Computed values

Calculations on Lu6RuO12 in R-3, rhombohedral with r2SCAN yield a vibrational free energy (50 K) of 58 meV/atom, a vibrational free energy (100 K) of 56 meV/atom, a vibrational free energy (200 K) of 45 meV/atom, a vibrational free energy (298 K) of 26 meV/atom, a vibrational free energy (600 K) of -70 meV/atom and a vibrational free energy (1000 K) of -254 meV/atom.
With r2SCAN, we obtain for Ba2Ag2TeSF2 in P4mm an electronic permittivity of 5.18, an ionic permittivity of 9.83, a refractive index of 2.28, a birefringence of 0.276, a reflectance below the gap of 0.152 and an electronic polarisability of 25.7 Å³ per formula unit.
With r2SCAN, we obtain for Ca5Al2Si2N8 in Pbcn, orthorhombic a rms displacement at 298 K (Si, a) of 0.057 Å, a rms displacement at 298 K (Si, b) of 0.059 Å, a rms displacement at 298 K (Si, c) of 0.054 Å, a rms displacement at 298 K (N, a) of 0.076 Å, a rms displacement at 298 K (N, b) of 0.075 Å and a rms displacement at 298 K (N, c) of 0.074 Å.
With r2SCAN, we obtain for PrHo3S6 in P2_1/m, monoclinic (temp. 600 K) a lattice thermal conductivity of 1.8 W/(m K), an isotopically pure lattice thermal conductivity of 1.8 W/(m K), a lattice thermal conductivity in 100 nm grains of 1.4 W/(m K), a lattice thermal diffusivity of 1.0 mm²/s, an isochoric heat capacity of 1.73 MJ/(m³ K) and a heat capacity weighted anharmonic linewidth percent of frequency of 3.7.
Calculations on electrons in Zr2SeS3 in C2/m with HSE06 + spin-orbit coupling yield a highest power factor over relaxation time (300 K) of 14 ×10¹⁰ W/(m K² s), a highest power factor over relaxation time (600 K) of 37 ×10¹⁰ W/(m K² s) and a highest power factor over relaxation time (900 K) of 57 ×10¹⁰ W/(m K² s).
With r2SCAN, we obtain for MoN in P6_3/mmc, hexagonal (temp. 600 K) (remark: metallic, and in good metals electrons carry most of the heat; by r2SCAN, their part is 39 W/(m K) at 300 K; the lattice part leaves out scattering by electrons, so may be too high) a lattice thermal conductivity of 12 W/(m K), an isotopically pure lattice thermal conductivity of 13 W/(m K), a lattice thermal conductivity in 100 nm grains of 9.5 W/(m K), a lattice thermal diffusivity of 3.1 mm²/s, an isochoric heat capacity of 3.85 MJ/(m³ K) and a heat capacity weighted anharmonic linewidth percent of frequency of 1.9.
With r2SCAN, we obtain for ZnBeSe2 in Cm, monoclinic a mean phonon frequency (Zn) of 154 cm-1, a mean phonon frequency (Be) of 448 cm-1 and a mean phonon frequency (Se) of 166 cm-1.
Calculations on Cs4CaMg3F12 in R-3m, rhombohedral (temp. 300 K) with r2SCAN yield a lattice thermal conductivity of 1.9 W/(m K), an isotopically pure lattice thermal conductivity of 1.9 W/(m K), a lattice thermal conductivity in 100 nm grains of 1.5 W/(m K), a lattice thermal diffusivity of 0.86 mm²/s, an isochoric heat capacity of 2.18 MJ/(m³ K) and a heat capacity weighted anharmonic linewidth percent of frequency of 3.2.